First-principles data

tetragonal Ir-Pt-Cu compound Ir3PtCu4 (P4/mmm), on the lattice of Ir3PtAl4 by r²SCAN → calculated band gap 0.00 eV
InAu2AsS4 (P1), at 2 GPa by r²SCAN → lowest optical phonon at the zone centre (negative if imaginary) 43.63 cm⁻¹, mean electronic relative permittivity 9.200, long-wavelength refractive index (mean over directions) 3.033
monoclinic ordered Mg0.25Hg0.75Se0.25S0.25Te0.5 (Pm) by MACE-MPA-0 (machine-learned potential) (remark: without LO-TO splitting) → highest zone-center phonon 267 cm-1
monoclinic GaAg2BSe2S2 (C2) by mBEEF → electron effective mass 0.18 m_e
trigonal ordered Cd0.25Zn0.75Se0.75Te0.25 (P3m1) by SevenNet-0 (machine-learned potential) → bulk modulus 47 GPa
ScYSe3 (P21/m) by r²SCAN → hole mass (harmonic mean over directions) 0.568 m_e
cubic W-Ni-Cu-Al compound WNiCuAl (F-43m) by LDA → density of states within about 0.2 eV of the Fermi level 0.985 states/eV per atom, mean Fermi velocity 2.756 10⁵ m/s
gamma-GaSe (R3m), +0.8% uniaxial strain along [11-20] by HSE06+D3 → lattice constant a 3.763 Å, lattice constant c 24.49 Å, density 4.909 g/cm³, mean distance to the nearest neighbour 2.454 Å, shortest distance from Se to its first shell of neighbours 2.457 Å, longest distance from Se to its first shell of neighbours 2.464 Å [lab value: unstrained GaSe (phase not stated): density = 5.03 g/cm³ (298 K); unstrained GaSe (γ, R3m): a = 3.747, c = 23.91 Å]